Simulation summary

| Formula | Space group | Case | Functional | Remark | Franck–Condon shift dFC in charge state +2, from the geometry of charge state +1 [eV] | SHR in charge state +2, from the geometry of charge state +1 | Energy of the effective phonon mode at charge +2, 1D configuration coordinate for the +2/+1 transition [meV] | Franck–Condon shift dFC in charge state +1, from the geometry of charge state +2 [eV] | SHR in charge state +1, from the geometry of charge state +2 | Energy of the effective phonon mode at charge +1, 1D configuration coordinate for the +2/+1 transition [meV] |
|---|---|---|---|---|---|---|---|---|---|---|
| wurtzite ZnO | #186 | Pt_Zn, total spin moment of 2 μB in the +2 charge state and 1 μB in the +1 charge state | HISS | the spin is unsure; such values missed their lab check | 0.94 | 50 | 15 | 1.11 | 47 | 20 |